At the r²SCAN+rVV10 level, CsKPaCl6 (P-31c) shows an enthalpy of formation of -2.33 eV atom⁻¹.

At the r²SCAN level, La3Rh2IrSn3 (P-62m, No. 189) shows an enthalpy of formation of -0.92 eV atom⁻¹.

At the r²SCAN level, CaRhP (P2_1/c, No. 14) shows an enthalpy of formation of -1.13 eV atom⁻¹.

At the r²SCAN level, Li2GeO3 (C2/m) shows an enthalpy of formation of -2.13 eV atom⁻¹.

According to r²SCAN, MgNi3 (R-3m, No. 166) has an enthalpy of formation of -0.08 eV atom⁻¹.

According to r²SCAN, CsNH2SO3 (P2_1/c, No. 14) has an enthalpy of formation of -1.25 eV atom⁻¹.

According to r²SCAN, Rb3CuF7 (P4/mbm, No. 127) has an enthalpy of formation of -2.33 eV atom⁻¹.

According to r²SCAN, Ni2RhGa3 (P4/mmm, No. 123) has an enthalpy of formation of -0.47 eV atom⁻¹.

At the r²SCAN level, YCuGe (P6_3/mmc, No. 194) shows an enthalpy of formation of -0.77 eV atom⁻¹.

According to r²SCAN, Co2Ir6Ga (P4_2/mnm, No. 136) has an enthalpy of formation of -0.03 eV atom⁻¹.

According to r²SCAN+rVV10, C14H16N2O8Zn (P-1, No. 2) has an enthalpy of formation of -0.43 eV atom⁻¹.

According to r²SCAN, NbPd2Ag (P4/mmm, No. 123) has an enthalpy of formation of -0.24 eV atom⁻¹.

According to r²SCAN+rVV10, C9H3Cl2NO2S (C2/c, No. 15) has an enthalpy of formation of -0.10 eV atom⁻¹.

According to r²SCAN, LiGaCr4Se8 (F-43m, No. 216) has an enthalpy of formation of -0.92 eV atom⁻¹.

At the r²SCAN level, LaZn11Al (C2/m, No. 12) shows an enthalpy of formation of -0.21 eV atom⁻¹.

At the r²SCAN level, La2InN (Cmcm, No. 63) shows an enthalpy of formation of -1.07 eV atom⁻¹.

At the r²SCAN+rVV10 level, YPuI6 (C2, No. 5) shows an enthalpy of formation of -1.51 eV atom⁻¹.

At the r²SCAN level, Na3Cd3OsO8 (R-3m) shows an enthalpy of formation of -1.39 eV atom⁻¹.

At the r²SCAN+rVV10 level, HgSc2Se4 (Fd-3m) shows an enthalpy of formation of -1.47 eV atom⁻¹.

According to r²SCAN, Ca3Mn4Si4 (I-43m, No. 217) has an enthalpy of formation of -0.39 eV atom⁻¹.

According to r²SCAN, Co3Ir2 (C2/m) has an enthalpy of formation of 0.07 eV atom⁻¹.

At the r²SCAN level, Ba4Am3O10 (I4/mmm, No. 139) shows an enthalpy of formation of -3.02 eV atom⁻¹.

According to r²SCAN, NbPt6Ga (P4/mmm, No. 123) has an enthalpy of formation of -0.61 eV atom⁻¹.

According to r²SCAN, Ba2Zn3GaGe4 (P-4m2) has an enthalpy of formation of -0.44 eV atom⁻¹.

According to r²SCAN, Sc6CoSb2 (P-62m, No. 189) has an enthalpy of formation of -0.66 eV atom⁻¹.

According to r²SCAN+rVV10, K4NaCe3Se8 (R-3m) has an enthalpy of formation of -1.79 eV atom⁻¹.

At the r²SCAN+U level, K2Cr(CO3)(PO4) (P2_1/m, No. 11) shows an enthalpy of formation of -2.25 eV atom⁻¹.

According to r²SCAN, VMnPd4 (Pmmm, No. 47) has an enthalpy of formation of -0.35 eV atom⁻¹.

At the r²SCAN level, Rb2AlNp3O12 (R-3m) shows an enthalpy of formation of -2.82 eV atom⁻¹.

According to r²SCAN+rVV10, Ga2SnSe4 (Cccm) has an enthalpy of formation of -0.60 eV atom⁻¹.

At the r²SCAN level, PbAl3(BO3)4 (R32, No. 155) shows an enthalpy of formation of -2.68 eV atom⁻¹.

At the r²SCAN level, Na4U3NpN8 (R-3m, No. 166) shows an enthalpy of formation of -1.24 eV atom⁻¹.